DFT results

formula & space group & functional & calculated band gap [eV] \\
\hline
Sc3Ni2Si2 & C2/m, #12 & DFT (PBE) & 0.0 \\
Pb2ZrTiO6 & P4mm & r2SCANh & 3.5 \\
VFeNi6 & P4/mmm, #123 & r2SCAN+rVV10 & 0.0 \\
BaBiCuTe3 & Cmcm, #63 & hybrid DFT (HSE06) & 1.4 \\
BiSe2 & C2/m, #12 & HSE06+D3 & 1.3 \\
CsNi3Se4 & P6/mmm & DFT (r2SCAN) & 0.0 \\
Li2LuYO4 & I-4m2, #119 & DD-r2SCANH with spin-orbit coupling & 7.2 \\
SrPdF4 & I4/mcm & DFT (PBE) & 1.2 \\
KCuMnS2 & Cccm, #66 & hybrid DFT (HSE06) & 2.9 \\
Ca2Y2BeN4 & C2/m, #12 & hybrid DFT (HSE06) & 1.9 \\
Ba2CePtO6 & Fm-3m, #225 & hybrid DFT (HSE06) & 3.2 \\
Cs2MoO4 & C2/m, #12 & hybrid DFT (HSE06) & 6.2 \\